With r²SCAN+rVV10 with HSE06 band edges, we obtain for a cubic CdF<sub>2</sub>(111)/orthorhombic MoO<sub>3</sub>(100) junction, fit 2 a VBO (CdF<sub>2</sub> − MoO<sub>3</sub>) of -0.113 eV and a CBO (CdF<sub>2</sub> − MoO<sub>3</sub>) of 1.91 eV.
Calculations on a bct In(101)/cubic BaO(100) junction with r²SCAN+rVV10 (remark: this method failed a lab check: work of separation) yield a work of separation of 0.660 J m-2.